{"compound": "InPtNb6", "space_group": "Pm-3, cubic", "method": "DFT (r2SCAN)", "net magnetic moment μ [Bohr magnetons per atom]": 0.0}
{"compound": "Li3PaS4", "space_group": "P2/c", "system": "(100) surface", "method": "DFT (r2SCAN)", "remark": "may be polar", "surface energy per unit area [J m⁻²]": 1.1}